Simulation summary

## W₂SnGeO₈ (Cmm2, No. 35)
DFT (LDA) results
remark: doubtful: it includes the strain energy of another functional's geometry
ΔEf: -2.19 eV atom⁻¹